{"formula": "vacancy-ordered double perovskite PtCs2Br6", "xc": "r2SCAN+rVV10", "reaction energy for loss of bromine as a solid [eV per atom]": 0.72, "first-step mass loss due to Br release [%]": 34.0}
{"formula": "AlBi2Te2Br5", "sg": "P-1, #2", "xc": "r2SCAN+D4", "remark": "the crystal is unstable", "reaction energy for loss of bromine as a solid [eV per atom]": 1.14}
{"formula": "thallium hafnium bromide (Tl2HfBr6)", "sg": "P21/c, #14", "xc": "r2SCAN+rVV10", "reaction energy for loss of bromine as a solid [eV per atom]": 2.01, "first-step mass loss due to Br release [%]": 37.5}